Simulation summary

- gaseous B(SMe)3⁺, doublet, cation of: tris(methanethiolato)borane: ωB97X-D3(BJ) length of the shortest bond between central B and ligand S 1.767 Å, longest center-to-ligand B–S distance 1.851 Å, smallest ∠(S–B–S) 117 °, maximum S–B–S valence angle 126 °